Simulation summary

NbWMo2Ge4Si4 (#1)
functional: DFT (PBE)
average distance d_avg from Nb to the 10 nearest atoms: 2.709 Å

TaC, (110) surface slab, with a thickness of about 8 Å
functional: DFT (r2SCAN)
lattice parameter along the a axis: 3.403 Å
lattice parameter b: 4.812 Å
mean NN distance: 2.035 Å
geometric thickness (center to center of the outermost atoms): 6.897 Å

MgSnO3, (0001) film, about 10 Å thick, with Zn for the outermost Mg
functional: revPBE+D3
valence band maximum below the vacuum level: 6.7 eV

ordered Sn0.25Si0.25Ge0.5 (#160), Al(Si), sublattice concentration 1/7
functional: DFT (PBE)
lattice parameter along the a axis: 4.167 Å
unit cell dimension c: 20.68 Å
⟨d⟩ from the doped site to its 4 NNs: 2.537 Å
change in cell volume per atom: 0.300 %

Al4Hf3C6 (#166), V(Hf)⁰ (site 1 of 2), vs. pure elements, 52 atoms/cell
functional: SevenNet-0 (machine-learned potential)
formation energy E_f: 7.2 eV

Ag3Sb (Pmmn), under +2% of biaxial strain in the (010) plane
functional: DFT (LDA)
D(E) averaged from about 0.4 eV below to about 0.4 eV above E_F: 0.254 states/eV per atom

WC-type WN, O(N), sublattice concentration 1/18
functional: LAK
remark: doubtful: it includes the strain energy of another functional's geometry
substitutional energy: -0.9 eV

Be5O4S (R3m), As substituting for S, 1 in 4
functional: PBE+D3(BJ)
remark: doubtful: it includes the strain energy of another functional's geometry
substitutional energy: 2.9 eV

TiNbN2(001) (#141), 10.7 Å thick layer
functional: DFT (LDA)
E_vac − E_F: 3.5 eV

Nb3CoNi7 (Cm)
functional: DFT (PBE)
average distance d_avg from Co to the 12 nearest atoms: 2.593 Å
average distance d_avg from Ni to the 12 nearest atoms: 2.612 Å

BaS(11-20) (#194), 8.7 Å thick layer
functional: HSE06@PBE
CBM depth below vacuum: 1.6 eV
experiment: BaS (cubic, Fm-3m): electron affinity = 0.84 eV (800 K)

TiPdSi2(010) (#11), 3.5 Å thick layer
functional: BLYP
remark: doubtful: it includes the strain energy of another functional's geometry
specific surface energy: 0.8 J/m²

Ta2NbN3 (#143), V(Nb)⁰ (6-fold site), periodic cell with 36 atoms
functional: DFT (r2SCAN)
mean radial shift ⟨Δr⟩ of the defect's first neighbours (negative if inward): 0.056 Å
largest displacement of a host atom: 0.109 Å

YInO3 (#155)
functional: DFT (PBEsol)
elastic constant C44: 60.32 GPa
Poisson's ratio from the Hill-averaged bulk and shear moduli: 0.331
longitudinal sound speed in the polycrystalline material: 6.201 km/s
S-wave velocity of the polycrystalline material: 3.117 km/s
Debye temperature Θ_D from the average sound velocity: 435.9 K

InSc2BN4(010) (#8), 6.9 Å thick layer
functional: HSEsol
remark: doubtful: the cells may differ in a second way, such as a distortion that only some of them made, so their differences needn't come from the stated change
valence band maximum below the vacuum level: 4.7 eV

Mg4CdSe5 (R3m)
functional: AM05
hole effective mass m_h* harmonically averaged over directions: 0.487 mₑ